| Compound | Space group | System | Theory | Electron density-of-states effective mass (HSE06) [mₑ] |
|---|---|---|---|---|
| tetragonal MgCdGe2P4 | I-4 | carriers: electrons | HSE06 with spin-orbit coupling where it matters, at 300 K | 0.70 |